Simulation summary

| crystal | symmetry | system | method | remark | defect formation energy [eV] |
|---|---|---|---|---|---|
| In5Ga3Se8 | Pm | neutral Se vacancy (site 8 of 8), 32-atom cell, from the pure elements | DFT (LDA) | doubtful: it includes the strain energy of another functional's geometry | 2.2 |
| ZrPd₆Au₂ | C2/m | neutral palladium vacancy (VPd) (next to 4 Au, 5 Pd and 3 Zr), 36-atom cell, from the pure elements | PET-MAD-S 1.6 (machine-learned potential) | - | 1.5 |
| Mo₃ReS₆Se₂ | Pmm2 | neutral molybdenum vacancy (VMo) (next to 2 S and 4 Se), 24-atom cell, from the pure elements | MS1 | doubtful: it includes the strain energy of another functional's geometry | 5.6 |
| Nb₄SnC₂S | P6̄m2 | neutral antisite carbon on the sulfur sublattice (CS), 32-atom cell, from the pure elements | DFT (PBEsol) | - | 2.1 |
| Zr4NbC5 | R-3m | neutral Zr vacancy (site 1 of 2), 30-atom cell, from the pure elements | optB88-vdW | doubtful: it includes the strain energy of another functional's geometry | 8.0 |
| Ga2AlN2As | Pm | neutral N vacancy (site 4 of 4), 24-atom cell, from the pure elements | hybrid DFT (HSE06) | doubtful: it includes the strain energy of another functional's geometry | 2.9 |
| iron tetrachloride | Cmmm | neutral chlorine vacancy (VCl) (1-fold site), 40-atom cell, Fe-rich | hybrid DFT (HSE06) | doubtful: it includes the strain energy of another functional's geometry | -2.2 |
| Zr5TaZn4 | P4/mmm | neutral Zn vacancy (next to 1 Ta, 5 Zn and 8 Zr), 40-atom cell, from the pure elements | DFT (PBEsol) | - | 1.8 |
| SrLaRh₂N₂ | P4̄m2 | neutral interstitial nitrogen (Nᵢ), 24-atom cell, from the pure elements | r2SCAN-L | doubtful: it includes the strain energy of another functional's geometry | 1.0 |
| Ga₆P₃As₂Sb | Pmm2 | neutral interstitial antimony (Sbᵢ), 24-atom cell, from the pure elements | SCAN+rVV10 | doubtful: it includes the strain energy of another functional's geometry | 3.7 |
| Hf₄ZnInN₂ | P6̄m2 | neutral antisite hafnium on the indium sublattice (HfIn), 32-atom cell, from the pure elements | hybrid DFT (HSE06) | doubtful: it includes the strain energy of another functional's geometry | 1.0 |
| HfNiP | Pnma | neutral antisite nickel on the phosphorus sublattice (NiP), 24-atom cell, from the pure elements | hybrid DFT (HSE06) | doubtful: it includes the strain energy of another functional's geometry | 2.2 |